| Crystal | Space group | Functional | Result |
|---|---|---|---|
| Co2Ni6Cu3 | R-3m | DFT-r2SCAN | net moment 0.66 μB/atom |
| NiZn2In | Cmcm, orthorhombic | DFT-r2SCAN | permittivity at 633 nm (ε1) -7.5; permittivity at 633 nm (ε2) 26 |
| Ba4Nb4O11 | Cmmm, orthorhombic | DFT-r2SCAN | energy of formation -2.93 eV/atom |
| InTa3O9 | P2_1/m, monoclinic | DFT-r2SCAN | mean Bader basin volume (In) 11.8 Å³; mean Bader basin volume (Ta) 9.1 Å³; mean Bader basin volume (O) 13.1 Å³ |
| LaPd4Al | Cmmm, orthorhombic | DFT-r2SCAN | energy of formation -0.88 eV/atom |
| Sr2CaIn2Sb4 | C2/m, monoclinic | r²SCAN+rVV10 | states at Fermi level with spin-orbit coupling 0.09 per eV per atom |
| Ba3MnTi2O9 | P6_3mc, hexagonal | r²SCAN+U shifted to the HSE06 gap | refractive index at long wavelengths 2.22; electronic permittivity 4.91; refractive index at 589 nm 2.30; birefringence at long wavelengths 0.012; birefringence at 589 nm 0.016; Abbe number 20 |
| Cs4Ag2BiSb | Amm2, orthorhombic | r²SCAN+rVV10 shifted to the HSE06 gap | computed onset above band gap 0.20 eV; onset of direct absorption at 10 per μm 2.13 eV; direct absorption at 589 nm 6.2 per μm; efficiency of an ideal solar cell 0.5 μm thick by direct absorption 24.1 % |
| Ba5Cr3O13 | P2_1, monoclinic | r²SCAN+U | bulk modulus 56 GPa |
| Ac2MnIrO8 | P-1, triclinic | r²SCAN+U | electron mass (at 8° from b) 1.4 m_e; electron mass (at 11° from [10−1]) 4.0 m_e; electron mass (at 17° from [101]) 28 m_e |
| Mn(SO4)Cl | C2/c | DFT-HSE06 | computed least direct gap 2.58 eV |
| Pd2Zn3Al | C2/c | DFT-r2SCAN | reflectance (450 nm) 51 %; reflectance (550 nm) 56 %; reflectance (633 nm) 63 %; reflectance (650 nm) 65 % |